Simulation summary

DFT (r2SCAN) gives ordered Ta₀.₅Nb₀.₅RhSn (space group Pm) a calculated least direct gap with spin-orbit coupling of 1.05 eV.